DFT results

Compound	Symmetry	System	Functional	Remark	Result
amorphous Ga-Zn oxide (Ga:Zn = 2:1)	-	O atom (neighbours Ga at 1.86 Å (which has 4 O), Ga at 1.89 Å (4 O), Ga at 1.95 Å (3 O); 3.18 Å from the defect) at an O vacancy (charge 0; the missing O was bonded to 2 Ga and 1 Zn; nearest metals Zn at 1.6 Å, Ga at 1.7 Å, Ga at 2.4 Å, Ga at 3.1 Å and Ga at 3.2 Å)	LAK ΔSCF on r²SCAN geometries	not checked against measurements; a learned potential made the glass	core-level O 1s binding-energy shift (relative to its element's mean in the defect-free film) 0.08 eV
monoclinic HfO2	P2_1/c, #14	Te_O, charge +2, on the O site with 3 Hf at 2.04 to 2.14 Å, atom: O with 3 Hf at 2.09 to 2.26 Å and 1 Te at 2.21 Å, 2.2 Å from the defect	r²SCAN ΔSCF	such values missed their lab check	core-level O 1s binding-energy shift (relative to the same site in the perfect crystal) 0.66 eV; core-level O 1s binding-energy shift (relative to the mean over O's sites in the perfect crystal) 0.42 eV; initial-state part of the O 1s shift (relative to the same site in the perfect crystal) 1.17 eV; final-state (screening) part of the O 1s shift (relative to the same site in the perfect crystal) -0.51 eV
clean MgO(100) surface	-	O atom (bonded to C and Si, and to Mg of the surface; one of 4 alike) of intact adsorbed Si(OEt)4, coverage 0.71 per nm²	r²SCAN ΔSCF on r²SCAN+rVV10 geometries	not checked against measurements	core-level O 1s binding-energy shift (relative to O bonded to C and Si in gaseous Si(OEt)4) -1.12 eV; initial-state part of the O 1s shift (relative to O bonded to C and Si in gaseous Si(OEt)4) -0.05 eV; final-state (screening) part of the O 1s shift (relative to O bonded to C and Si in gaseous Si(OEt)4) -1.07 eV
amorphous indium zinc oxide with an atomic In:Zn ratio of 1:2	-	O atom (neighbours In at 2.14 Å (which has 5 O), In at 2.14 Å (6 O), In at 2.16 Å (6 O); 2.52 Å from the defect) at interstitial H (charge -1; as H on metal; nearest metals Zn at 1.6 Å, In at 2.2 Å, Zn at 2.4 Å, In at 3.1 Å and Zn at 3.1 Å)	LAK ΔSCF on r²SCAN geometries	not checked against measurements; a learned potential made the glass; usually not the lowest form at this charge; without the cell's charged background, about 0.2 eV higher per unit of positive charge	core-level O 1s binding-energy shift (relative to its element's mean in the defect-free film) -0.68 eV